Computed values

With PBE0-D3(BJ)//ωB97X-D3(BJ), we obtain for polar dissociation of [ZnCl2]2(g) into ZnCl2⁺ and ZnCl2⁻ by electron impact (remark: not checked against measurements) a minimum energy thermochemically required for the reaction at 0 K of 11.22 eV. Calculations on the gas-phase dissociative electron attachment e⁻ + Mo(EtCp)(CO)(NO) → Mo(EtCp)(CO) + NO⁻ with r2SCAN-D4//ωB97X-D3(BJ) (remark: not checked against measurements) yield a minimum energy thermochemically required for the reaction at 0 K of 3.44 eV. Calculations on the gas-phase dissociative ionization e⁻ + AlMe(SMe) → Al(SMe) + CH3⁺ + 2 e⁻ with B2GP-PLYP-D3(BJ)//ωB97X-D3(BJ) (remark: not checked against measurements) yield a minimum energy thermochemically required for the reaction at 0 K of 11.48 eV. With CCSD(T)//ωB97X-D3(BJ), we obtain for e + TiBr4 → Br + TiBr3+ + 2e (dissociative ionization, gas phase) (remark: not checked against measurements; some of this molecule's thresholds have a large triples correction) a minimum energy thermochemically required for the reaction at 0 K of 11.85 eV.